bare AlN(10-10), surface Al atom (bonded to 3 N, and to I of the adsorbate; 0.1 Å below the adsorbate-free surface's top heavy atom) beside reacted SiH2I2 (split into H2ISi (on Al and N) and I (on Al)), coverage 1.08 per nm² by HSE06 ΔSCF on r2SCAN+rVV10 geometries (remark: its lab check passed, but had no case like this; other products may be lower) => XPS chemical shift of Al 2p3/2 from the substrate component 0.31 eV